[PBEsol on HSE06 geometries] 4H-silicon carbide, Ti-for-Si substitution next to an O interstitial (Ti_Si–O_i), 4H polytype, charge -1, spin 1/2, on the quasi-cubic site of Si, about Cs symmetry, nucleus: Ti with 1 O at 1.95 Å and 4 C at 2.03 to 2.08 Å, part of the defect and with the most spin (remark: this charge is never the stable one; sensitive to the k-mesh): net spin on the atom (in its Voronoi cell) = 0.310 electrons
[PBEsol on HSE06 geometries] sapphire (alumina), Ca-for-Al substitution next to a Cl-for-O substitution (Ca_Al–Cl_O), charge +1, spin 1/2, about C1 symmetry, nucleus: Al with 6 O at 1.85 to 1.97 Å, 1.87 Å from the atom with the most spin: net spin on the atom (in its Voronoi cell) = -0.003 electrons